DFT results

Sn2PI [Pmc21]; r²SCAN+rVV10 (remark: doubtful: it includes the strain energy of another functional's geometry); energy of formation -0.08 eV per atom
TiTaS4 [P-3m1]; rev-vdW-DF2; energy of formation -1.33 eV per atom
SiGe [R-3m, No. 166], (10-10) biaxial strain, ε = +2%; PBE; computed smallest direct gap 0.159 eV
MnCo [P4/mmm, No. 123], fixed MnPd cell; PBEsol; net moment 0.56 μB per atom
PbNbO3 [Pm-3m, No. 221]; PBEsol; density of states within about 0.2 eV of the Fermi level 0.378 states/eV per atom
PdPb2 [I4/mcm, No. 140]; PBEsol; density of states within about 0.2 eV of the Fermi level 0.508 states/eV per atom
SnSiO4 [P21, No. 4], under 7.5 GPa; PBE; computed smallest direct gap 2.371 eV
beta-sodium disulfide [P63/mmc, No. 194], uniaxial ε_[0001] = +1%, ε⊥ = 0; PBE; energy relative to the unstrained cell 0.201 meV/atom; uniaxial stress, positive in tension 0.460 GPa
NaFeSn2O6 [C2/c, No. 15]; PBEsol (remark: not the ground state; doubtful); hole mass (harmonic mean over directions) 1.777 m_e
Ta2WMo2C5 [P3m1, No. 156], (0001) biaxial strain, ε = +1%; PBEsol; volume 10.8 Å³ per atom
CdAlS2Cl [P2/m, No. 10]; PBE; hole mass (harmonic mean over directions) 0.863 m_e
AgP2BiSe6, sheet; PBE (remark: doubtful); ionization potential 5.72 eV